DFT results

## clean silver (111) surface, ordered monolayer of the phosphonic acid C18H39O3P (R-PO(OH)2 → RPO3* + H2, R = octadecyl), packing density 4.63 molecules/nm², 1 per supercell
optB88-vdW on rev-vdW-DF2 geometries results
remark: not checked against measurements; noisy by about 0.05 eV
Φ_bare: 4.78 eV